Computed values

At the HSE06 level, ordered Nb₂W₂.₅Mo₀.₅ (P4/mmm, #123) shows a calculated band-gap energy of 0.00 eV.
At the r2SCAN level, a neutral gallium-on-rhodium antisite (Ga_{Rh}) in Ga₅Rh₂ (P1̄, #2) (28-atom supercell, Rh-rich conditions) shows an E_f of 3.61 eV.
At the r2SCAN level, InCu₄Pd₇ (P1̄, #2) shows a ΔEf of -0.20 eV per atom.
According to r2SCAN, the (010) face of Bi₂SnBa₂ (Immm, #71) (11.1 Å thick layer) has an electronic density of states near the Fermi level (within about 0.2 eV) of 0.529 states/eV per atom.
According to r2SCAN, AlCr₂V₃ (P4/mmm, #123) has an a-axis length of 2.970 Å, a lattice parameter c of 8.748 Å, a D_calc of 6.107 g/cm3, a mean nearest-neighbor separation of 2.505 Å and an average distance from Cr to its 8 nearest neighbors of 2.509 Å.
At the r2SCAN level, ordered CuBSTe₀.₅Se₀.₅ (C2, #5) (remark: doubtful: two programs disagree under PBEsol) shows an electron band mass of 0.41 m₀.
At the rev-vdW-DF2 level, the (100) face of Bi₂S₂Se (Immm, #71) (12.2 Å thick layer) (remark: doubtful: it includes the strain energy of another functional's geometry) shows an E_surf of 0.42 J/m^2.
At the r2SCAN level, HoB12 (Fm-3m) shows an electronic density of states near the Fermi level (within about 0.4 eV) of 0.170 states/eV per atom, an electron spin polarization in an energy window around EF of -59.10 % and a largest atomic spin magnetic moment of 3.932 Bohr magnetons.
According to PET-OMat-S+D3(BJ) (machine-learned potential), a neutral sulfur vacancy (V_{S}) (site 2 of 2) in ordered In₀.₈₇₅Ga₀.₁₂₅Se₀.₇₅S₀.₂₅ (P3m1, #156) (48-atom supercell, referenced to the pure elements) has an E_f of 2.61 eV.
At the r2SCAN level, Pb substituting for Sn in BeAg2SnSe4 (I-42m) (1 in 4) shows an a-axis length of 5.587 Å, a lattice parameter c of 12.64 Å, an average distance from the dopant site to its 4 nearest neighbors of 2.707 Å and a volumetric strain based on volume per atom of 0.753 %.
According to r2SCAN, the (010) face of AlCuSSe (Cc, #9) (7.6 Å thick layer) has an ionization potential of 5.56 eV.
At the PET-MAD-S 1.6+D3(BJ) (machine-learned potential) level, Cd₂Ag₃CuGe₂Te₈ (C2, #5) shows a volume of 30.8 Å³/atom.